First-principles data

formula	case	functional	remark	mean O 1s ΔBE (initial state, same atoms, defective minus defect-free) [eV]
a-InGaZnO4 at a low density of 4.75 g/cm³	9 O atoms (those within 4 Å of the defect) at an O vacancy (charge +2; the missing O was bonded to 1 In and 2 Zn; nearest metals In at 2.3 Å, Zn at 2.5 Å, Zn at 2.8 Å, Ga at 3.2 Å and Ga at 3.4 Å)	DFT (r2SCAN)	not checked against measurements; a learned potential made the glass; without the cell's charged background, about 0.2 eV higher per unit of positive charge	0.68